Calculated properties

Calculations on a surface Ge atom (bonded to 3 Ge, and to N of the adsorbate; 0.5 Å below the adsorbate-free surface's top heavy atom) beside intact adsorbed NMe3 on clean Ge(100)-p(2×2) with buckled dimers (θ = 0.78 nm⁻²) with r2SCAN on r2SCAN+rVV10 geometries yield a net Bader charge of the germanium atom in the ground state of 0.26 e and a Q_Bader of Ge (final state, incl. core-hole charge) of 0.05 e.